Calculated properties

Compound, Case, Functional, Remark, Result
perovskite BaSnO3, "(111) film at +2% biaxial strain, space group R-3m, pseudocubic axes a ≤ b ≤ c, single domain at 0 K and fixed strain", r2SCAN+rVV10 with PBEsol's Born charges and ε∞, not checked against measurements; functionals give different space groups, large-signal out-of-plane permittivity over ±1 MV/cm 18.8; induced OOP polarization at a bias field of 1 MV/cm 1.57 μC/cm²; capacitive energy density at 1 MV/cm (E ⊥ film plane) 0.79 J/cm³
rutile TiO2 with 1 Ga for Ti and 1 Ta for Ti in 16 formula units, "lowest arrangement found, stress-free, space group Fmmm, the ideal rutile cell's axes a ≤ b, single domain at 0 K and fixed strain", r2SCAN+rVV10 with PBEsol's Born charges and ε∞, this method missed its lab check; undoped rutile TiO2 comes out much too soft, "large-signal ε_r (E ∥ b, ±1 MV/cm) 188; P(1 MV/cm) − P(0) along b 16.53 μC/cm²; energy storage density at 1 MV/cm along b 6.94 J/cm³"
oxygen-deficient Bi-doped rutile TiO₂ (2 Ti-site Bi and 1 O vacancy in 8 f.u.), "most stable configuration found, fully relaxed cell, monoclinic Cm, parent rutile axes with a ≤ b, monodomain, constant strain, T = 0 K", r2SCAN+rVV10 with PBEsol's Born charges and ε∞, "this method missed its lab check; the cell is polar, so this may be a frozen ferroelectric's response; undoped rutile TiO2 comes out much too soft", "secant permittivity along c between ±1 MV/cm 39.8; induced polarization P_ind at E = 1 MV/cm (along c, stiffer polarity) 3.43 μC/cm²; dielectric energy density at 1 MV/cm along the stiffer of the ±c directions 1.71 J/cm³; dielectric polarization induced by a c-axis bias of 1 MV/cm of the softer polarity 3.45 μC/cm²; ESD at 1 MV/cm (along c, softer polarity) 1.72 J/cm³"
rutile TiO2, "(101) film at -0.5% biaxial strain, space group P21/c, the ideal rutile cell's axes, single domain at 0 K and fixed strain", DFT (LDA), the same calculation in r2SCAN+rVV10 missed its lab check; undoped rutile TiO2 comes out much too soft, large-signal out-of-plane permittivity over ±1 MV/cm 228; induced OOP polarization at a bias field of 1 MV/cm 20.10 μC/cm²; capacitive energy density at 1 MV/cm (E ⊥ film plane) 9.17 J/cm³
perovskite-phase LaScO₃, "biaxially strained (001) film, ε = 0%, Pnma structure, a_pc ≤ b_pc, single domain, clamped (constant strain), T = 0 K", r2SCAN+rVV10 with PBEsol's Born charges and ε∞, not checked against measurements, large-signal out-of-plane permittivity over ±1 MV/cm 29.5; induced OOP polarization at a bias field of 1 MV/cm 2.53 μC/cm²; capacitive energy density at 1 MV/cm (E ⊥ film plane) 1.25 J/cm³
oxygen-deficient Sc-doped rutile TiO₂ (2 Ti-site Sc and 1 O vacancy in 8 f.u.), "coherent (101) epitaxy on SnO₂, most stable of the configurations tested, P1, ideal rutile setting, single-domain state at 0 K, strain held fixed", DFT (LDA), the same calculation in r2SCAN+rVV10 missed its lab check; undoped rutile TiO2 comes out much too soft, large-signal out-of-plane permittivity over ±1 MV/cm 37.9; electric-field-induced polarisation at 1 MV/cm along the stiffer of the two film-normal directions 3.26 μC/cm²; out-of-plane energy storage density at 1 MV/cm (stiffer polarity) 1.62 J/cm³
periodic (001) heterostructure of alternating SrTiO₃ and BaTiO₃ perovskite layers, "3 and 1 cation planes in turn, stress-free, space group Cm, pseudocubic axes a ≤ b, single domain at 0 K and fixed strain", r2SCAN+rVV10 with PBEsol's Born charges and ε∞, "this method missed its lab check; seems to include a switch that may be irreversible; the cell is polar, so this may be a frozen ferroelectric's response; its symmetry isn't settled; omits the quantum motion that keeps real SrTiO3 non-polar", "ε_r (E ⊥ layers, between ±1 MV/cm) 268; polarization induced by 1 MV/cm (normal to the layers, in the stiffer sense) 7.93 μC/cm²; energy density stored at 1 MV/cm (normal to the layers, in the stiffer sense) 3.47 J/cm³; polarization induced by 1 MV/cm (normal to the layers, in the softer sense) 39.43 μC/cm²; energy density stored at 1 MV/cm (normal to the layers, in the softer sense) 3.70 J/cm³"
"perovskite SrHfO₃:Nb,N (1 Nb_Hf + 1 N_O per 8 f.u.)", "lowest-energy configuration found, zero stress, space group P1, pseudocubic axes a ≤ b ≤ c, single-domain response at 0 K and constant strain", r2SCAN+rVV10 with PBEsol's Born charges and ε∞, "not checked against measurements; the cell is polar, so this may be a frozen ferroelectric's response", dielectric constant along a between fields of ±1 MV/cm 32.1; ΔP_a at E = 1 MV/cm 2.75 μC/cm²; energy-storage density W at E = 1 MV/cm (E ∥ a) 1.37 J/cm³
Ruddlesden-Popper-type Sr₃Ti₂O₇ with lead substituting for 1 of the strontium atoms in 2 formula units, "stress-free, space group P1, the ideal Ruddlesden-Popper cell's axes a ≤ b, single domain at 0 K and fixed strain", DFT-PBEsol, "the same calculation in r2SCAN+rVV10 missed its lab check; the cell is polar, so this may be a frozen ferroelectric's response", "dielectric constant along a between fields of ±1 MV/cm 163; induced polarization along the a axis at 1 MV/cm for the stiffer field polarity 13.85 μC/cm²; energy stored per unit volume at 1 MV/cm along a, in the less easily polarised sense 5.79 J/cm³; field-induced polarization along a at 1 MV/cm (softer sense) 14.75 μC/cm²; energy stored per unit volume at 1 MV/cm along a, in the more easily polarised sense 5.91 J/cm³"
perovskite (SrTiO₃)_4 containing 3 substitutional Ba at Sr positions, "lowest arrangement found, (001) film clamped to the lattice of LaNiO3, space group P4mm, pseudocubic axes a ≤ b, single domain at 0 K and fixed strain", DFT (LDA), "the same calculation in r2SCAN+rVV10 missed its lab check; for one orientation of the dopants; the cell is polar, so this may be a frozen ferroelectric's response; omits the quantum motion that keeps real SrTiO3 non-polar", large-signal out-of-plane permittivity over ±1 MV/cm 18.9; electric-field-induced polarisation at 1 MV/cm along the stiffer of the two film-normal directions 1.58 μC/cm²; out-of-plane energy storage density at 1 MV/cm (stiffer polarity) 0.79 J/cm³
Ruddlesden-Popper Sr4Ti3O10 with 1 Al for Ti and 1 Nb for Ti in 2 formula units, "lowest arrangement found, stress-free, space group Cmmm, the ideal Ruddlesden-Popper cell's axes a ≤ b, single domain at 0 K and fixed strain", DFT-PBEsol, the same calculation in r2SCAN+rVV10 missed its lab check; its symmetry isn't settled, "large-signal ε_r (E ∥ b, ±1 MV/cm) 88.5; P(1 MV/cm) − P(0) along b 7.75 μC/cm²; energy storage density at 1 MV/cm along b 3.65 J/cm³"
periodic (111) heterostructure of alternating SrTiO₃ and SrSnO₃ perovskite layers, "stress-free C2/m phase, 3/1 cation-plane repeat, pseudocubic a ≤ b ≤ c, monodomain, clamped (constant strain) at 0 K", DFT (LDA), the same calculation in r2SCAN+rVV10 missed its lab check; its symmetry isn't settled; omits the quantum motion that keeps real SrTiO3 non-polar, "ε_r (E ⊥ layers, between ±1 MV/cm) 49.4; ΔP_⊥ at an out-of-plane field of 1 MV/cm 4.29 μC/cm²; dielectric energy density under a field of 1 MV/cm applied normal to the layers 2.13 J/cm³"
TiO₂ in the rutile structure with La on 2 of the Ti sites and F on 2 of the O sites in 8 formula units, "minimum-energy configuration among those tried, relaxed to σ = 0, SG P1, ideal rutile axes a ≤ b, one domain, 0 K, constant strain", r2SCAN+rVV10 with PBEsol's Born charges and ε∞, this method missed its lab check; the rutile cell is partly reconstructed; undoped rutile TiO2 comes out much too soft, "secant permittivity along c between ±1 MV/cm 47.4; induced polarization P_ind at E = 1 MV/cm (along c, stiffer polarity) 3.92 μC/cm²; dielectric energy density at 1 MV/cm along the stiffer of the ±c directions 1.93 J/cm³; dielectric polarization induced by a c-axis bias of 1 MV/cm of the softer polarity 4.29 μC/cm²; ESD at 1 MV/cm (along c, softer polarity) 2.17 J/cm³"
TiO₂ with a rutile-type crystal structure, "(110) film strained 50% of the way to the lattice of RuO2, space group Cmm2, the ideal rutile cell's axes a ≤ b, single domain at 0 K and fixed strain", DFT (LDA), "the same calculation in r2SCAN+rVV10 missed its lab check; functionals disagree on how polar it is; the cell is polar, so this may be a frozen ferroelectric's response; undoped rutile TiO2 comes out much too soft", large-signal out-of-plane permittivity over ±1 MV/cm 244; induced OOP polarization at a bias field of 1 MV/cm 21.55 μC/cm²; capacitive energy density at 1 MV/cm (E ⊥ film plane) 8.18 J/cm³
"rutile-type TiO₂ with 2 substitutional N and 1 vacancy, both on the O sublattice, per 16 formula units", "most stable configuration found, fully relaxed cell, monoclinic Cm, parent rutile axes with a ≤ b, monodomain, constant strain, T = 0 K", DFT-PBEsol, "the same calculation in r2SCAN+rVV10 missed its lab check; seems to include a switch that may be irreversible; the cell is polar, so this may be a frozen ferroelectric's response; undoped rutile TiO2 comes out much too soft", "secant permittivity along c between ±1 MV/cm 328; induced polarization P_ind at E = 1 MV/cm (along c, stiffer polarity) 18.04 μC/cm²; dielectric energy density at 1 MV/cm along the stiffer of the ±c directions 7.10 J/cm³; dielectric polarization induced by a c-axis bias of 1 MV/cm of the softer polarity 39.86 μC/cm²; ESD at 1 MV/cm (along c, softer polarity) 13.83 J/cm³"
perovskite SrTiO3 with 1 Sc for Ti and 1 interstitial H in 8 formula units, "lowest arrangement found, stress-free, space group P1, pseudocubic axes a ≤ b ≤ c, single domain at 0 K and fixed strain", DFT-PBEsol, "the same calculation in r2SCAN+rVV10 missed its lab check; seems to include a switch that may be irreversible; the cell is polar, so this may be a frozen ferroelectric's response; its symmetry isn't settled; omits the quantum motion that keeps real SrTiO3 non-polar", "large-signal ε_r (E ∥ b, ±1 MV/cm) 147; change in b-axis polarization from 0 to 1 MV/cm, for the stiffer sign of the field 10.25 μC/cm²; energy-storage density W at E = 1 MV/cm (E ∥ b, stiffer polarity) 3.78 J/cm³; b-axis polarization induced by a 1 MV/cm field of the softer polarity 15.65 μC/cm²; volumetric capacitive energy density at 1 MV cm⁻¹ along b, for the field sign giving the larger induced polarization 3.71 J/cm³"